Simulation summary

Q: What does HSE06 with spin-orbit coupling give for BiGeTe2 in P-3m1?
A: The Eg(HSE06) − Eg(HSE06+SOC) is 0.00 eV.

Q: What does HSE06 with spin-orbit coupling give for BiLuO2 in R-3m?
A: The Eg(HSE06) − Eg(HSE06+SOC) is 0.00 eV.